formula & system & method & remark & isotropic part of the ⁶⁷Zn hyperfine interaction [MHz] & ⁶⁷Zn HFC tensor principal value of least magnitude [MHz] & ⁶⁷Zn hyperfine tensor eigenvalue of second-largest magnitude [MHz] & zinc-67 principal hyperfine parameter A of largest magnitude [MHz] \\
\hline
InGaZnO4 in the amorphous phase & Zn atom (neighbours O at 1.98, 2.00, 2.03, 2.10 and 2.40 Å; nearest metal Ga at 2.88 Å; 4.21 Å from the defect) at an O vacancy holding two H (charge +1; as two H on metals; the missing O was bonded to 2 In, 1 Ga and 1 Zn; nearest metals In at 2.1 Å, Zn at 2.2 Å, Ga at 2.3 Å, In at 2.7 Å and Zn at 3.1 Å) & HSE06 on r2SCAN geometries & a learned potential made the glass; the structure isn't a minimum in HSE06; the isotropic part lacks core polarization; this form is never the stable one in HSE06 & 9.8 & 8.1 & 8.7 & 12.7 \\